Nb4MoWC2N4 in No. 8 / DFT (PBEsol) / bulk modulus K 345 GPa
Hf2CoPdGe2 in No. 156 / DFT (PBEsol) / bulk modulus K 163 GPa
CaRhGa3 in No. 107 / PET-OMAD-S (machine-learned potential) / bulk modulus K 72 GPa
Ta3NbTi2C6 in No. 156 / DFT (PBEsol) / bulk modulus K 311 GPa
SrCa2Zr3N6 in No. 12 / DFT (PBEsol) / bulk modulus K 170 GPa
LiNi7 in No. 225 / DFT (PBEsol) / bulk modulus K 194 GPa
EuAg3Ga in No. 107 / DFT (PBEsol) / bulk modulus K 72 GPa
MgLaLuSiO6 in No. 146 / MACE-MPA-0 (machine-learned potential) / bulk modulus K 141 GPa